baddeleyite-type HfO2, silicon–aluminum defect pair (Si_Hf–Al_Hf)
functional: DFT (r2SCAN)
binding energy (Al_Hf^× + Si_Hf^× ⇌ (Al_Hf-Si_Hf)^×, positive = bound): 0.99 eV
binding energy (Al_Hf′ + Si_Hf^× ⇌ (Al_Hf-Si_Hf)′, positive = bound): 0.80 eV

wurtzite BeO (P6_3mc), silver diffusing interstitially, q = 0, unpaired electrons: 1
functional: hybrid DFT (HSE06)
energy barrier for migration within the (0 0 1) plane: 1.54 eV